Simulation summary

We ran PBEsol+SOC on tetragonal Co$_{4}$CuFeSc$_{2}$C$_{2}$ (#139) and found that its density of electronic states g(E) within roughly 0.4 eV on either side of the Fermi level is 0.628 states/eV per atom.
When rhombohedral KScTe$_{2}$ (#160) is calculated with HSE06, the calculated lowest direct bandgap is 2.009 eV.